First-principles data

According to PBE0-D3(BJ)//ωB97X-D3(BJ), the capture of a free electron by vapor-phase TiCl$_4$(NH$_3$) with dissociation to TiCl$_4$⁻ + NH$_3$ (remark: not checked against measurements) has a thermochemical threshold E$_{th}$(0 K) of -2.17 eV. At the ωB97M-V//ωB97X-D3(BJ) level, the gas-phase ion-pair formation e⁻ + SiBr(NMe2) → Si(NMe2)⁺ + Br⁻ + e⁻ (remark: not checked against measurements) shows a thermochemical threshold E$_{th}$(0 K) of 6.83 eV. According to HSE06-D3(BJ)//r2SCAN+rVV10, the reaction Ni* + PMe3(g) → Ni(PMe3)* at a top Ni atom (originally bonded to 5 Cl) on NiCl$_2$(10-14) surface (A = 1.44 nm² per surface cell) (remark: not checked against measurements) has a ligand uptake energy (negative = exothermic) of -1.58 eV. At the RPBE level, interstitial H at the (131) twin boundary in C54 TiSi2 (1.37 solute atoms per nm², with a the shortest axis and c the longest) (remark: not checked against measurements) shows an energy of segregation from the same kind of site in bulk TiSi$_2$ to the most stable site (negative if bound) of -0.27 eV. At the scalar-relativistic ωB97M-V level, a neutral Tc atom interacting with a neutral Au atom in vacuum (lowest state identified, atoms colliding head-on, vs. initial relative kinetic energy) (remark: not checked against measurements) shows a distance of closest approach at 1 eV of 2.023 Å, a distance of closest approach at 3 eV of 1.917 Å, a distance of closest approach at 10 eV of 1.715 Å, a distance of closest approach at 30 eV of 1.476 Å, a distance of closest approach at 100 eV of 1.204 Å and a distance of closest approach at 300 eV of 0.970 Å. According to PBE0-D3(BJ)/SMD//B3LYP-D4, the rupture of the Si–F bond in SiH$_3$-F by hydrolysis in aqueous medium with HF as promoter (extra explicit waters: 3, etchant: 1 M, mechanism: associative) (remark: this method missed its lab check) has a ΔG(separated reactants → reactant complex) at 25 °C of 26.6 kJ/mol, a Gibbs energy of the addition intermediate at 25 °C measured from the isolated reactants of 23.0 kJ/mol, a ΔG(separated reactants → TS2) for Si–F bond cleavage with 5 transfers of H at 25 °C of 59.4 kJ/mol and a free energy of the product complex with respect to the isolated reactants at 25 °C of 40.2 kJ/mol. According to r2SCAN + Boltzmann transport with a constant mean free path, Sc$_2$RuIn (P4/mmm) (DFT-r2SCAN optimised crystal structure) (remark: this method missed its lab check) has a 295 K Hall concentration (unsigned, from the mean Hall coefficient) of 1.23 ×10²² cm⁻³ and a ratio of Hall mobility to mean free path (in nm) at 295 K of 2.82 cm² V⁻¹ s⁻¹. At the RPBE//rev-vdW-DF2 level, the surface reaction CH$_4$(a) → CH$_3$(a) + H(a) on Mo(110) at a pre-existing CH$_3$ coverage of 7.1 nm⁻² (lateral cell area: 1.12 nm²) (remark: not checked against measurements) shows a ΔE$_{rxn}$ (species adsorbed separately) of 0.62 eV.